DFT results

Within ωB97X-D3(BJ), SiH2I2 + Si2Cl6 → SiHI2SiCl3 + SiHCl3 (silylation, gas phase) is found to have a Δ‡S at 298 K and 1 bar (singlet PES, referenced to separated reactants) of -191.0 J/(mol K) and a ΔZPVE from the separated reactants to the singlet TS of 3.0 kJ/mol.

Within ωB97X-D3(BJ), the gas-phase oxidative addition Mo(EtCp)2 + H2O → MoH(EtCp)2(OH) is found to have a Δ‡S at 298 K and 1 bar (triplet path, vs. separated reactants) of -146.3 J/(mol K) and a ΔE_ZPE (triplet TS minus separated reactants) of -2.7 kJ/mol.

the gas-phase abstraction Rh(C2H4)2(acac) + O → Rh(CH3C(O)CHC(CH2)O)(C2H4)2 + OH (acac: acetylacetonate) was studied in ωB97X-D3(BJ), where its Δ‡S at 298 K and 1 bar (triplet path, vs. separated reactants) equals -111.3 J/(mol K) and its ΔE_ZPE (triplet TS minus separated reactants) equals -15.8 kJ/mol.

the gas-phase abstraction Ru(MeCp)2 + H → Ru(cyclo[C(CH2)CHCHCHCH])(MeCp) + H2 was studied in ωB97X-D3(BJ), where its activation entropy at 298 K and 1 bar relative to the separated reactants on the doublet surface equals -79.5 J/(mol K) and its ZPE correction to the doublet barrier height measured from the isolated reactants equals -6.4 kJ/mol.

Within ωB97X-D3(BJ), the gas-phase silylation WH2Cp2 + Si2Cl6 → WH(SiCl3)Cp2 + SiHCl3 is found to have a Δ‡S at 298 K and 1 bar (singlet PES, referenced to separated reactants) of -197.1 J/(mol K) and a ΔZPVE from the separated reactants to the singlet TS of 4.1 kJ/mol.

Within ωB97X-D3(BJ), the protolytic elimination of HCl from RhCl3 + PH3 to form Rh(PH2)Cl2 in the gas phase (remark: a ground state's spin is unsure) is found to have a Δ‡S at 298 K and 1 bar (triplet path, vs. separated reactants) of -142.6 J/(mol K) and a ΔE_ZPE (triplet TS minus separated reactants) of -1.0 kJ/mol.

Within ωB97X-D3(BJ), the gas-phase ligand exchange MoI4 + SiH3N(CH3)2 → Mo(N(CH3)2)I3 + SiH3I is found to have a Δ‡S at 298 K and 1 bar (triplet path, vs. separated reactants) of -195.1 J/(mol K) and a ΔE_ZPE (triplet TS minus separated reactants) of 5.9 kJ/mol.

the gas-phase protolysis MoCp2Cl2 + CH3OH → Mo(CH3O)Cp2Cl + HCl was studied in ωB97X-D3(BJ), where its Δ‡S at 298 K and 1 bar (singlet PES, referenced to separated reactants) equals -173.1 J/(mol K) and its ΔZPVE from the separated reactants to the singlet TS equals 4.1 kJ/mol.

Within ωB97X-D3(BJ), the protolytic elimination of HCl from TiCl4 + PH3 to form Ti(PH2)Cl3 in the gas phase is found to have a Δ‡S at 298 K and 1 bar (singlet PES, referenced to separated reactants) of -130.2 J/(mol K) and a ΔZPVE from the separated reactants to the singlet TS of -3.6 kJ/mol.

Within ωB97X-D3(BJ), the gas-phase ligand exchange Ni(CH2CHCH2)Cp + In(CH3)3 → Ni(CH3)Cp + In(CH2CHCH2)(CH3)2 is found to have a Δ‡S at 298 K and 1 bar (singlet PES, referenced to separated reactants) of -196.6 J/(mol K) and a ΔZPVE from the separated reactants to the singlet TS of 4.6 kJ/mol.

Within PBE0-D3(BJ), the gas-phase reaction AlH2Me → AlH + CH4 (remark: not checked against measurements) is found to have a one-step entropy change on activation at 298 K and 1 bar of 1 J/(mol K).

Ti(CH3)Cl3 + SiH2Cl2 → Ti(SiHCl2)Cl3 + CH4 (silylation, gas phase) was studied in ωB97X-D3(BJ), where its Δ‡S at 298 K and 1 bar (singlet PES, referenced to separated reactants) equals -173.4 J/(mol K) and its ΔZPVE from the separated reactants to the singlet TS equals 3.1 kJ/mol.